formula	symmetry	system	method	result
Cu₂MoSe₄	P-42m	two-dimensional crystal, 2-layer stack	DFT-LDA	cleavage energy 0.32 J/m^2
CuO	I4/m	neutral Hᵢ, O-rich environment, 32 atoms per supercell	SevenNet-l3i5 (machine-learned potential)	defect formation enthalpy ΔH_f -0.21 eV